Relaxed structures from a DFT study of an adlayer of MoO2 on Mo(111)

They can include metastable forms and reference structures, such as a clean host or a free molecule. Learned potentials proposed many of the starting structures, and made any amorphous part.

A slab (Mo98O28, net moment 0.1 μB), relaxed in rev-vdW-DF2 with the first 42 atoms held:
126
Lattice="11.7814 0 0 -5.8907 10.203 0 0 0 27.5" pbc="T T F"
Mo 9.257 0.486 6
Mo 1.683 1.943 6
Mo 5.891 3.401 6
Mo -1.683 4.859 6
Mo 2.525 6.316 6
Mo 6.732 7.774 6
Mo -0.841 9.231 6
Mo 6.732 0.972 6.909
Mo -0.841 2.429 6.909
Mo 3.366 3.887 6.909
Mo 7.574 5.344 6.909
Mo 0 6.802 6.909
Mo 4.208 8.26 6.909
Mo -3.366 9.717 6.909
Mo 0 0 7.818
Mo 4.208 1.458 7.818
Mo 8.415 2.915 7.818
Mo 0.842 4.373 7.818
Mo 5.049 5.83 7.818
Mo -2.525 7.288 7.818
Mo 1.683 8.745 7.818
Mo 9.257 0.486 8.727
Mo 1.683 1.943 8.727
Mo 5.891 3.401 8.727
Mo -1.683 4.859 8.727
Mo 2.525 6.316 8.727
Mo 6.732 7.774 8.727
Mo -0.841 9.231 8.727
Mo 6.732 0.972 9.636
Mo -0.841 2.429 9.636
Mo 3.366 3.887 9.636
Mo 7.574 5.344 9.636
Mo 0 6.802 9.636
Mo 4.208 8.26 9.636
Mo -3.366 9.717 9.636
Mo 0 0 10.545
Mo 4.208 1.458 10.545
Mo 8.415 2.915 10.545
Mo 0.842 4.373 10.545
Mo 5.049 5.83 10.545
Mo -2.525 7.288 10.545
Mo 1.683 8.745 10.545
Mo 2.529 6.317 11.444
Mo 9.265 0.499 11.457
Mo 1.691 1.945 11.46
Mo 5.896 3.41 11.464
Mo -1.693 4.875 11.482
Mo 6.73 7.781 11.464
Mo -0.842 9.239 11.471
Mo 6.734 0.982 12.363
Mo -0.839 2.447 12.381
Mo 3.374 3.88 12.385
Mo 7.564 5.352 12.383
Mo -0.007 6.82 12.373
Mo 4.204 8.248 12.355
Mo -3.363 9.716 12.374
Mo 0.847 4.4 13.248
Mo 1.682 8.754 13.24
Mo 4.229 1.483 13.288
Mo 8.39 2.957 13.28
Mo 5.043 5.81 13.303
Mo -2.534 7.317 13.313
Mo -5.875 10.196 13.294
Mo 9.29 0.501 14.164
Mo 1.675 1.957 14.187
Mo -1.695 4.899 14.217
Mo 2.518 6.277 14.154
Mo 6.677 7.733 14.188
Mo -0.854 9.235 14.214
Mo 5.902 3.368 14.271
Mo -0.814 2.458 14.983
Mo 6.775 1.054 15.072
Mo -0.092 6.828 15.145
Mo 4.224 8.306 15.109
Mo -3.328 9.798 15.07
Mo 3.29 3.905 15.207
Mo 7.578 5.479 15.163
Mo 1.695 8.736 15.791
Mo 5.942 10.106 15.939
Mo 4.124 1.43 16
Mo 8.571 3.062 15.982
Mo 0.788 4.388 15.95
Mo 4.97 5.737 16.02
Mo -2.698 7.497 16.045
Mo 9.184 0.628 16.806
Mo 2.496 6.493 16.793
O 7.52 4.536 16.948
O -4.032 9.054 16.92
Mo 6.166 2.963 17.018
O 0.443 6.104 17.048
O 4.253 7.461 16.952
Mo -0.554 9.342 16.962
O 7.186 0.095 17.054
Mo 1.343 2.01 17.082
O 3.202 2.905 17.074
Mo 6.362 7.64 17.212
O 11.075 1.203 17.46
O -1.846 3.86 17.502
O 5.119 1.292 17.822
O 8.061 2.258 17.85
O 0.824 3.763 17.878
Mo -1.475 5.767 17.899
O -1.7 7.904 17.912
O 5.564 5.921 18.056
O 2.873 5.482 18.584
O 3.521 9.756 18.63
Mo 3.256 1.47 18.668
Mo 8.492 4.007 18.882
Mo 1.598 9.12 18.875
O 1.254 1.137 18.964
O -3.036 6.061 18.972
O 6.326 3.716 19.053
O 6.391 8.631 19.057
Mo 11.357 0.128 19.211
Mo 0.824 5.401 19.16
Mo -3.412 8.168 19.216
Mo 4.654 4.723 19.274
O 1.249 7.39 19.348
O -2.559 9.901 19.307
O 3.72 3.031 19.605
O 0.856 10.131 19.999
O 9.104 3.428 20.329
O 0.358 4.816 20.655
O 10.989 0.428 20.815
O 4.818 5.428 20.787
O -3.594 7.744 20.828

A slab (Mo98O28), relaxed in rev-vdW-DF2 with the first 42 atoms held:
126
Lattice="11.7814 0 0 -5.8907 10.203 0 0 0 27.5" pbc="T T F"
Mo 9.257 0.486 6
Mo 1.683 1.943 6
Mo 5.891 3.401 6
Mo -1.683 4.859 6
Mo 2.525 6.316 6
Mo 6.732 7.774 6
Mo -0.841 9.231 6
Mo 6.732 0.972 6.909
Mo -0.841 2.429 6.909
Mo 3.366 3.887 6.909
Mo 7.574 5.344 6.909
Mo 0 6.802 6.909
Mo 4.208 8.26 6.909
Mo -3.366 9.717 6.909
Mo 0 0 7.818
Mo 4.208 1.458 7.818
Mo 8.415 2.915 7.818
Mo 0.842 4.373 7.818
Mo 5.049 5.83 7.818
Mo -2.525 7.288 7.818
Mo 1.683 8.745 7.818
Mo 9.257 0.486 8.727
Mo 1.683 1.943 8.727
Mo 5.891 3.401 8.727
Mo -1.683 4.859 8.727
Mo 2.525 6.316 8.727
Mo 6.732 7.774 8.727
Mo -0.841 9.231 8.727
Mo 6.732 0.972 9.636
Mo -0.841 2.429 9.636
Mo 3.366 3.887 9.636
Mo 7.574 5.344 9.636
Mo 0 6.802 9.636
Mo 4.208 8.26 9.636
Mo -3.366 9.717 9.636
Mo 0 0 10.545
Mo 4.208 1.458 10.545
Mo 8.415 2.915 10.545
Mo 0.842 4.373 10.545
Mo 5.049 5.83 10.545
Mo -2.525 7.288 10.545
Mo 1.683 8.745 10.545
Mo 2.529 6.323 11.444
Mo 9.255 0.495 11.452
Mo 1.692 1.941 11.456
Mo 5.893 3.402 11.468
Mo -1.7 4.879 11.474
Mo 6.742 7.774 11.464
Mo -0.849 9.24 11.477
Mo 6.722 0.97 12.365
Mo -0.85 2.446 12.365
Mo 3.379 3.868 12.378
Mo 7.58 5.354 12.385
Mo -0.015 6.822 12.388
Mo 4.209 8.254 12.366
Mo -3.359 9.715 12.383
Mo 0.811 4.4 13.229
Mo 4.22 1.456 13.309
Mo 8.39 2.947 13.28
Mo 5.071 5.822 13.272
Mo -2.539 7.324 13.323
Mo 1.685 8.765 13.252
Mo 5.894 10.185 13.257
Mo 9.242 0.497 14.138
Mo 1.688 1.943 14.145
Mo 2.546 6.28 14.116
Mo 5.914 3.364 14.224
Mo 6.708 7.766 14.211
Mo -1.687 4.894 14.268
Mo -0.878 9.237 14.288
Mo -0.858 2.411 14.991
Mo 3.283 3.889 15.043
Mo 6.723 1.046 15.097
Mo 0.013 6.855 15.081
Mo 4.249 8.248 15.145
Mo 7.586 5.414 15.189
Mo -3.387 9.843 15.162
Mo 1.749 8.751 15.831
Mo 11.661 0.057 15.887
Mo 0.794 4.289 15.912
Mo 4.998 5.68 15.89
Mo 8.572 3.017 16.008
Mo -2.638 7.394 16.032
Mo 4.179 1.526 16.055
Mo 9.204 0.512 16.845
Mo 2.474 6.469 16.795
Mo 1.426 1.942 16.87
O 7.047 0.101 16.951
O 7.577 4.534 17
O 0.457 6.032 16.999
O -3.65 8.901 16.953
O 4.387 7.258 17.066
Mo 6.213 3.066 17.235
Mo 6.498 7.755 17.223
Mo -0.634 9.498 17.291
Mo -1.421 5.554 17.352
O 3.245 2.69 17.49
O -1.898 3.67 17.587
O 4.977 4.596 17.594
O 8.049 2.169 17.836
O -1.503 7.647 17.794
O 5.217 1.325 17.913
O 0.752 3.551 17.919
O 2.737 5.302 18.526
Mo -0.226 0.389 18.638
Mo 2.452 8.461 18.622
O 3.719 9.911 18.686
O 1.641 1.13 18.806
O 6.126 6.552 18.795
O -2.765 5.691 18.899
O -2.024 9.686 18.947
Mo 3.481 1.402 18.995
Mo 0.862 5.056 19.03
Mo -3.217 8.028 18.964
O -5.102 8.956 18.978
Mo 8.485 3.855 19.071
O 0.789 8.697 19.106
O 6.693 3.631 19.243
Mo 4.542 5.753 19.271
O -0.738 1.7 19.581
O 3.492 7.346 19.703
O 3.811 2.13 20.476
O 9.119 3.368 20.548
O -3.327 7.69 20.605
O 0.564 4.899 20.668
O 4.727 5.002 20.753

A slab (Mo98O28), relaxed in rev-vdW-DF2 with the first 42 atoms held:
126
Lattice="11.7814 0 0 -5.8907 10.203 0 0 0 27.5" pbc="T T F"
Mo 9.257 0.486 6
Mo 1.683 1.943 6
Mo 5.891 3.401 6
Mo -1.683 4.859 6
Mo 2.525 6.316 6
Mo 6.732 7.774 6
Mo -0.841 9.231 6
Mo 6.732 0.972 6.909
Mo -0.841 2.429 6.909
Mo 3.366 3.887 6.909
Mo 7.574 5.344 6.909
Mo 0 6.802 6.909
Mo 4.208 8.26 6.909
Mo -3.366 9.717 6.909
Mo 0 0 7.818
Mo 4.208 1.458 7.818
Mo 8.415 2.915 7.818
Mo 0.842 4.373 7.818
Mo 5.049 5.83 7.818
Mo -2.525 7.288 7.818
Mo 1.683 8.745 7.818
Mo 9.257 0.486 8.727
Mo 1.683 1.943 8.727
Mo 5.891 3.401 8.727
Mo -1.683 4.859 8.727
Mo 2.525 6.316 8.727
Mo 6.732 7.774 8.727
Mo -0.841 9.231 8.727
Mo 6.732 0.972 9.636
Mo -0.841 2.429 9.636
Mo 3.366 3.887 9.636
Mo 7.574 5.344 9.636
Mo 0 6.802 9.636
Mo 4.208 8.26 9.636
Mo -3.366 9.717 9.636
Mo 0 0 10.545
Mo 4.208 1.458 10.545
Mo 8.415 2.915 10.545
Mo 0.842 4.373 10.545
Mo 5.049 5.83 10.545
Mo -2.525 7.288 10.545
Mo 1.683 8.745 10.545
Mo 2.534 6.319 11.442
Mo 9.257 0.495 11.452
Mo 1.691 1.939 11.46
Mo 5.882 3.402 11.464
Mo -1.686 4.879 11.472
Mo 6.733 7.778 11.467
Mo -0.85 9.232 11.48
Mo 6.721 0.971 12.369
Mo -0.835 2.44 12.368
Mo 3.375 3.873 12.392
Mo 7.573 5.355 12.371
Mo 0.001 6.82 12.382
Mo 4.203 8.251 12.358
Mo -3.371 9.718 12.399
Mo 0.864 4.399 13.246
Mo 4.187 1.45 13.302
Mo 8.393 2.958 13.256
Mo 5.05 5.816 13.299
Mo -2.52 7.33 13.328
Mo 1.681 8.744 13.25
Mo 5.895 10.189 13.272
Mo 9.252 0.518 14.161
Mo 1.666 1.941 14.192
Mo 5.901 3.37 14.243
Mo -1.659 4.866 14.192
Mo 2.543 6.28 14.156
Mo 6.687 7.752 14.205
Mo -0.865 9.225 14.262
Mo 6.74 1.012 14.979
Mo -0.826 2.468 14.961
Mo 7.605 5.45 15.11
Mo -0.019 6.813 15.137
Mo 4.182 8.31 15.101
Mo 3.33 3.915 15.2
Mo -3.401 9.733 15.241
Mo 1.692 8.764 15.848
Mo 11.686 0.005 15.901
Mo 0.821 4.356 15.946
Mo 4.118 1.422 15.97
Mo 8.581 3.022 15.971
Mo 5.035 5.757 16.032
Mo -2.525 7.332 15.96
Mo 2.538 6.493 16.788
Mo 9.166 0.622 16.875
Mo 6.208 3.023 16.943
O 7.604 4.56 16.919
O 4.294 7.47 16.946
O 3.15 2.855 17.043
Mo 6.404 7.81 17.035
O -3.567 8.691 17.043
Mo 1.308 1.939 17.064
O 0.51 6.072 17.061
Mo -0.541 9.519 17.273
O 1.432 10.062 17.41
O 11.071 1.194 17.545
O -1.82 3.8 17.511
O 5.242 1.38 17.739
O 8.064 2.252 17.856
O 0.868 3.726 17.873
Mo -1.375 5.674 17.928
O -1.407 7.75 17.891
O 5.679 6 18.043
Mo 3.311 1.497 18.599
O 2.936 5.47 18.561
O 3.625 9.657 18.697
Mo 8.509 3.987 18.877
O -2.054 9.877 18.918
O 1.415 1.023 18.962
O 6.387 3.757 19.009
O -3 6.086 18.964
O 6.735 8.623 19.036
Mo 1.694 9.041 19.137
Mo 4.741 4.792 19.212
Mo 0.908 5.326 19.19
Mo -3.112 8.11 19.152
Mo 5.581 10.167 19.157
O 3.83 3.049 19.517
O 1.291 7.277 19.476
O 9.115 3.446 20.342
O 1.161 10.005 20.404
O 0.489 4.644 20.659
O 4.893 5.469 20.743
O 11.2 0.233 20.788
O -3.023 8.168 20.823
